compound, symmetry, case, method, remark, ω_max(Γ) [cm^-1]
ZrTeH2, R-3m, -, r²SCAN+rVV10, without LO-TO splitting, 1221
YGaAl2N4, Pmm2, -, r²SCAN+D3(BJ)-ATM, without LO-TO splitting, 728
MgPb3O4, P-43m, -, GAM, without LO-TO splitting, 418
Ti2VAlC2, P3m1, -, PBEsol, without LO-TO splitting, 699
Sr2CaPbTe4, P2/m, -, HSE06, without LO-TO splitting, 174
MgCdZn3O5, R3m, -, r2SCAN, without LO-TO splitting, 638
BaWSe4, I4_1/amd, +2% (001) biaxial strain, PBEsol, without LO-TO splitting, 316
Ra2MgF6, I4/mmm, on the lattice of Ba2MgF6, r2SCAN, without LO-TO splitting, 578
HfNb3S6, R-3, -, PBEsol, without LO-TO splitting, 425
MgIrRhAl, F-43m, -, PBEsol, without LO-TO splitting, 357
SrCaMgBiSb, Cmc2_1, -, PET-OMAD-S (machine-learned potential), without LO-TO splitting, 252
monoclinic copper germanium sulfide, -, "under uniaxial strain of +1.6% in the [001] direction, other dimensions fixed", PBEsol, without LO-TO splitting, 381
Mg6CdZnS8, P4/mmm, -, MACE-MPA-0 (machine-learned potential), without LO-TO splitting, 330
Ba2SbBr, R-3m, -, PBEsol, without LO-TO splitting, 112
Sc2TeS, R3m, -2% (11-20) biaxial strain, r2SCAN, without LO-TO splitting, 358
digallium tritelluride, P2_1/m, -, r2SCAN, without LO-TO splitting, 248